## hexagonal PtAu₁₅ [No. 187]
r2SCAN results
calculated band gap Eg: 0.00 eV

## monoclinic MgZn₂Se₃ [No. 9]
DD-RSH-CAM with spin-orbit coupling results
calculated band gap Eg: 3.44 eV

## Na2BeSe2 [Ibam]
HSE06 results
calculated band gap Eg: 3.91 eV

## monoclinic Lu₈Bi₇O₂₈(AsO₄) [No. 5]
r2SCANh results
calculated band gap Eg: 2.06 eV

## monoclinic Bi₂In₄S₉ [No. 11]
HSE06 results
calculated band gap Eg: 2.47 eV

## CuAu-ordered Ga₂SbAs [No. 115]
QSGW results
calculated band gap Eg: 0.95 eV
measured: GaAs0.5Sb0.5 (alloy, F-43m): band gap = 0.81 eV

## CuAlOS [P21/c]
HSE06 results
calculated band gap Eg: 2.35 eV

## orthorhombic MnVO₄ [No. 74]
r2SCAN results
calculated band gap Eg: 0.90 eV